orthorhombic sodium fluoborate, +2% isotropic strain within the (001) plane / HSE06@PBE / calculated minimum direct energy gap 10.15 eV
PtTiSi in F$\bar{4}$3m, under uniaxial strain of +1% in the [001] direction, other dimensions fixed / GW (G₀W₀@PBEsol) / calculated minimum direct energy gap 2.245 eV
cadmoselite (cadmium selenide) / r2SCAN meta-GGA / calculated minimum direct energy gap 1.088 eV [expt.: band gap = 1.73 eV (wurtzite, at Γ)]
NaSbBr2Cl2 in Pm, +2% biaxial strain in the (100) plane / PBE0@PBE / calculated minimum direct energy gap 3.630 eV
GST124, 2D sheet, isotropic in-plane strain of +1% / HSE06 hybrid DFT / calculated minimum direct energy gap 0.675 eV
aluminium selenide in R3 / HSE03 / calculated minimum direct energy gap 1.940 eV [expt.: Al2Se3 (defect wurtzite, P63mc): band gap = 3.1 eV (300 K)]
strontium zinc tungstate in P2$_1$/c, -1% isotropic strain within the (001) plane / HSE06@PBE / calculated minimum direct energy gap 5.066 eV
titanium orthosilicate in P2, uniaxially strained by +3% along [001] / HSE06 hybrid DFT / calculated minimum direct energy gap 5.714 eV